DFT results

With DFT (r2SCAN), we obtain for Cu1 In1 Mg1 S4 Zn1 (I-4, No. 82) (+6.75% [001]/[110] shear strain) a ΔE vs. the undeformed cell of 11.72 meV atom⁻¹ and a shear component of the stress tensor of 2.630 GPa.
Calculations on CuPt-ordered GaAlAs2 (R3m, No. 160) ((0001)-plane biaxial strain: +1.5%, cell clamped out of plane) with DFT (PBEsol) yield a ΔE vs. the undeformed cell of 5.104 meV atom⁻¹ and an average of the two in-plane principal stresses (tension taken as positive) of 2.479 GPa.
Calculations on KHS (P21/m) (+2.4% biaxial strain in the (001) plane) with BEEF-vdW yield a ΔE vs. the undeformed cell of 2.364 meV atom⁻¹ and an average of the two in-plane principal stresses (tension taken as positive) of 0.697 GPa.
Calculations on Ge1 Si2 (I41/amd, No. 141) (uniaxial strain ∥ [100]: -1%) with Tersoff (force field) yield a ΔE vs. the undeformed cell of 0.935 meV atom⁻¹ and a σ (uniaxial, tension positive) of -1.430 GPa.
Calculations on As1 Ga2 Sb1 (P3m1, No. 156) (uniaxial strain ∥ [11-20]: +1.2%) with hybrid DFT (HSE06) yield a ΔE vs. the undeformed cell of 1.317 meV atom⁻¹ and a σ (uniaxial, tension positive) of 1.283 GPa.
Calculations on O1 S1 Sb1 (I4/mmm, No. 139) (uniaxial strain ∥ [110]: -1%) with HISS yield a ΔE vs. the undeformed cell of 1.218 meV atom⁻¹ and a σ (uniaxial, tension positive) of -2.292 GPa.
Calculations on Al2 N1 P1 (P3m1, No. 156) (-0.5% isotropic strain within the (0001) plane) with DFT (PBEsol) yield a ΔE vs. the undeformed cell of 0.520 meV atom⁻¹ and an average of the two in-plane principal stresses (tension taken as positive) of -1.068 GPa.
With r2SCAN+rVV10, we obtain for nickel palladium silver oxide (NiPdAg2O4) (P2/m, No. 10) (+2% isotropic strain within the (001) plane) a ΔE vs. the undeformed cell of 5.505 meV atom⁻¹ and an average of the two in-plane principal stresses (tension taken as positive) of 3.554 GPa.
With DFT (PBEsol), we obtain for C4 Si3 Ti1 (P3m1, No. 156) (uniaxial strain ∥ [0001]: +1.6%) a ΔE vs. the undeformed cell of 3.617 meV atom⁻¹ and a σ (uniaxial, tension positive) of 6.664 GPa.
Calculations on strontium magnesium phosphide (SrMg2P2) (P-3m1, No. 164) (uniaxial strain ∥ [0001]: +2.4%) with PET-MAD-S 1.6+D3(BJ) (machine-learned potential) yield a ΔE vs. the undeformed cell of 3.831 meV atom⁻¹ and a σ (uniaxial, tension positive) of 2.204 GPa.
With OFR2, we obtain for scandium gallium aluminum nitride (ScGa2AlN4) (P3m1, No. 156) (-3% isotropic strain within the (0001) plane) a ΔE vs. the undeformed cell of 26.02 meV atom⁻¹ and an average of the two in-plane principal stresses (tension taken as positive) of -11.85 GPa.
Calculations on zirconium titanium telluride (ZrTiTe4) (P2/m, No. 10) (uniaxial strain ∥ [001]: -2%) with HSE06+D3(BJ) yield a ΔE vs. the undeformed cell of 3.130 meV atom⁻¹ and a σ (uniaxial, tension positive) of -1.912 GPa.
With PET-OMat-S (machine-learned potential), we obtain for Al4P3As (Amm2) (-4.5% biaxial strain in the (010) plane, other dimensions held) a ΔE vs. the undeformed cell of 56.03 meV atom⁻¹ and an average of the two in-plane principal stresses (tension taken as positive) of -10.05 GPa.
Calculations on Al2 P1 Sb1 (Pmc21, No. 26) (+1% isotropic strain within the (001) plane) with DFT (PBEsol) yield a ΔE vs. the undeformed cell of 2.157 meV atom⁻¹ and an average of the two in-plane principal stresses (tension taken as positive) of 1.431 GPa.
With rVV10, we obtain for Ruddlesden-Popper Ba2ZrO4 (I4/mmm, No. 139) ((001)-plane biaxial strain: -4.5%, cell clamped out of plane) a ΔE vs. the undeformed cell of 71.83 meV atom⁻¹ and an average of the two in-plane principal stresses (tension taken as positive) of -16.52 GPa.
With DFT (PBEsol), we obtain for Al3 As1 N1 P1 (P3m1, No. 156) (-0.5% isotropic strain within the (11-20) plane) a ΔE vs. the undeformed cell of 0.446 meV atom⁻¹ and an average of the two in-plane principal stresses (tension taken as positive) of -0.872 GPa.